| formula | symmetry | method | largest atomic moment [μB] | magnetisation [T] | lead of parallel spins over the best other order [meV per magnetic atom] |
|---|---|---|---|---|---|
| As1 Co1 Fe1 O5 | C2/c | DFT-HSE06 | 4.00 | 0.00 | -58 |
| bismuth aluminum iridium oxide BiAlIrO6 | P312 | DFT-r2SCAN | 1.01 | 0.00 | -98 |